Calculated properties

TiIrGe [P6̄m2] / r²SCAN / density of states within about 0.2 eV of the Fermi level 0.656 states/eV per atom / mean Fermi velocity 4.304 10⁵ m/s / Drude plasma energy (mean over directions) 5.144 eV / Drude plasma energy (in the basal plane) 4.486 eV / Drude plasma energy (along c) 6.256 eV / resistivity times mean free path, ρλ (mean over directions) 9.707 10⁻¹⁶ Ω m²
BaPdZn₂Si [I4mm] / PET-OMat-S (machine-learned potential) / bulk modulus 62 GPa
TiPtNiZn [I4̄m2], uniaxial strain ∥ [100]: -1.5% / vdW-DF-cx / mean Fermi velocity 1.692 10⁵ m/s / energy relative to the unstrained cell 0.552 meV/atom / uniaxial stress, positive in tension -0.955 GPa
NaLiCdI4 [P2/m] / GGA-PBEsol / electron effective mass 0.46 m_e